Calculated properties

formula  space group  method  result
CrV3B8  #191  PBEsol+DMFT  theoretical band gap 0.00 eV
SnPdNi2  #194  BEEF-vdW  density of states within about 0.2 eV of the Fermi energy 0.679 states/eV per atom